First-principles data

Si:N (Fd-3m, [N] = 2.3×10²⁰ cm⁻³, 0.463% of Si sites) (ordered doping, neutral 3m-symmetry centers, lattice parameters constrained to those of the undoped r2SCAN crystal) was studied in r²SCAN (remark: not checked against measurements; another form is close in energy, and other methods may prefer it), where its average N nearest-neighbor distance equals 2.168 angstrom, its shortest bond length around N equals 1.846 angstrom, its maximum nearest-neighbour distance of N equals 3.134 angstrom, its N off-center displacement equals 0.58 angstrom, its net magnetic moment per dopant equals 1 μ_B and its mean bond distance between the atom to be replaced and its first neighbours in the perfect host crystal equals 2.357 angstrom.